Calculated properties

a-In–Ga–Zn–O with cation ratio In:Ga:Zn = 3:2:1, Ga atom (bonded to 5 O; 2.40 Å from the defect) at interstitial H (charge +1; as a hydroxyl; nearest metals Ga at 2.4 Å, Zn at 2.4 Å, Zn at 2.6 Å, In at 2.6 Å and In at 2.7 Å) by HSE06 on r2SCAN geometries (remark: such values missed their lab check; a learned potential made the glass) => NQCC C_Q for Ga-71 22.5 MHz
a-InGaO (In:Ga = 1:5), Ga atom (bonded to 5 O at 1.86 to 2.03 Å), sample 8, generated by quenching, no defect introduced by HSE06 on r2SCAN geometries (remark: such values missed their lab check; a learned potential made the glass; the sign means little, as η is near 1) => NQCC C_Q for Ga-71 11.9 MHz